formula, case, functional, remark, result
SiGe (F-43m) at 6.25% V occupancy of the Si site (1.5×10²¹ V atoms per cm³), "ordered-alloy model, periodic arrangement of neutral dopant atoms, cell size and shape as in the undoped r2SCAN bulk", DFT-r2SCAN, not checked against measurements, "change in Fermi level penetration into the valence band caused by the spin–orbit interaction (undoped host, rigid-band model, matched hole concentration) 0.056 eV"
"GaAlAs2:C (P-4m2, [C] = 3.4×10²⁰ cm⁻³, 1.56% of As sites)", "ordered-alloy model, periodic arrangement of neutral dopant atoms, cell size and shape as in the undoped r2SCAN bulk", DFT-r2SCAN, not checked against measurements, "change in Fermi level penetration into the valence band caused by the spin–orbit interaction (undoped host, rigid-band model, matched hole concentration) 0.074 eV"
ZnTe (F-43m) at a substitutional I doping level of 2.8×10²⁰ cm⁻³ (Te-site dopant fraction x = 1.56%), "periodic impurities in the neutral charge state, lattice vectors from r2SCAN+rVV10 before doping", DFT-r2SCAN, not checked against measurements, "change in Fermi level penetration into the conduction band caused by the spin–orbit interaction (undoped host, rigid-band model, matched electron concentration) -0.003 eV"
cubic ZnS (F-43m) with I on 3.12% of the S sites (8.0×10²⁰ cm⁻³), "periodic array of neutral dopants, at the undoped r2SCAN lattice", DFT-r2SCAN, not checked against measurements, "change in Fermi level penetration into the conduction band caused by the spin–orbit interaction (undoped host, rigid-band model, matched electron concentration) -0.001 eV"